Computed values

[DFT (LDA)] MgAg2GeO4 (I-4), (100) facet, 5.0 Å thick film: calculated bandgap = 1.0 eV
[DFT (LDA)] LiC2HO2 (P-1), (010) facet, 9.4 Å thick film: E_vac − E_CBM = 3.5 eV